First-principles data

Q: What does SevenNet-0 (machine-learned potential) give for orthorhombic ScFeO3 [Amm2, #38] (remark: not the ground state; without LO-TO splitting)?
A: The highest zone-center phonon is 635 cm⁻¹.

Q: What does r²SCAN give for monoclinic Ba3Mg2As4 [C2/m, #12] (pressure: 3 GPa) (remark: without LO-TO splitting)?
A: The highest zone-center phonon is 285 cm⁻¹.